Computed values

Calculations on RaAs$_2$O$_6$ (P$\bar{3}$1m) (+1.6% uniaxial strain along [1-100]) with SOGGA yield a strain energy of 1.810 meV atom⁻¹ and a uniaxial stress σ (positive in tension) of 2.765 GPa.
Calculations on BaNi$_3$ (R$\bar{3}$m) (+3% biaxial strain in the (0001) plane) with MACE-MPA-0 (machine-learned potential) yield a strain energy of 23.05 meV atom⁻¹ and a half-trace of the in-plane stress tensor (compression negative) of 5.775 GPa.
With MACE-MPA-0 (machine-learned potential), we obtain for BaSr$_3$O$_3$ (Imm2) (+1% biaxial strain in the (001) plane) a strain energy of 0.586 meV atom⁻¹ and a half-trace of the in-plane stress tensor (compression negative) of 0.316 GPa.
Calculations on Cd$_2$Zn$_3$S$_2$Te$_3$ (R3m) (+1% biaxial strain in the (0001) plane) with PBEsol yield a strain energy of 1.359 meV atom⁻¹ and a half-trace of the in-plane stress tensor (compression negative) of 0.924 GPa.
Calculations on CoPt$_2$ (I4/mmm) (-1% biaxial strain in the (001) plane) with MEAM (force field) yield a strain energy of 2.616 meV atom⁻¹ and a half-trace of the in-plane stress tensor (compression negative) of -3.053 GPa.
With PBEsol, we obtain for ZrTi2MoN4 (R3m) (-1.5% biaxial strain in the (0001) plane, other dimensions held) a strain energy of 10.04 meV atom⁻¹ and a half-trace of the in-plane stress tensor (compression negative) of -10.67 GPa.
Calculations on SnPbSeTe (P4/nmm) (+1.5% biaxial strain in the (001) plane, other dimensions held) with r2SCAN+rVV10 (remark: doubtful) yield a strain energy of 5.480 meV atom⁻¹.
Calculations on BaPdF$_5$ (Immm) (+1% biaxial strain in the (001) plane, other dimensions held) with MACE-MPA-0 (machine-learned potential) yield a strain energy of 1.618 meV atom⁻¹ and a half-trace of the in-plane stress tensor (compression negative) of 1.270 GPa.
With PET-OMat-S (machine-learned potential), we obtain for Heusler NbCo$_2$Al (Fm$\bar{3}$m) (-0.5% uniaxial strain along [001]) a strain energy of 0.228 meV atom⁻¹ and a uniaxial stress σ (positive in tension) of -1.129 GPa.
With r2SCAN+rVV10, we obtain for ZrTa$_2$SnSe$_8$ (P2/m) (-2% uniaxial strain along [010]) a strain energy of 3.795 meV atom⁻¹ and a uniaxial stress σ (positive in tension) of -2.413 GPa.
Calculations on KYbBr$_3$ (Pm$\bar{3}$m) (+1.5% biaxial strain in the (111) plane, other dimensions held) with PBEsol (remark: 4f levels left out) yield a strain energy of 2.380 meV atom⁻¹ and a half-trace of the in-plane stress tensor (compression negative) of 0.769 GPa.
Calculations on HfZrMo$_4$O$_{16}$ (Pm) (+1.6% biaxial strain in the (001) plane) with r2SCAN yield a strain energy of 2.827 meV atom⁻¹ and a half-trace of the in-plane stress tensor (compression negative) of 1.710 GPa.
With LDA, we obtain for Sb$_2$Se$_2$Te (R$\bar{3}$m) (+2% uniaxial strain along [11-20], other dimensions held) a strain energy of 2.943 meV atom⁻¹ and a uniaxial stress σ (positive in tension) of 1.772 GPa.
With r2SCAN, we obtain for Bi$_2$WO$_6$ (C2/m) (-4.5% uniaxial strain along [010]) (remark: doubtful) a strain energy of 26.51 meV atom⁻¹.
With MACE-MPA-0 (machine-learned potential), we obtain for V5Ga4 (I4/mmm) (+1.5% biaxial strain in the (001) plane) a strain energy of 2.122 meV atom⁻¹ and a half-trace of the in-plane stress tensor (compression negative) of 1.581 GPa.
Calculations on PuIr$_2$Si$_2$ (P4/nmm) (+0.75% uniaxial strain along [110]) with MACE-MPA-0 (machine-learned potential) (remark: not the ground state) yield a strain energy of 0.313 meV atom⁻¹ and a uniaxial stress σ (positive in tension) of 0.773 GPa.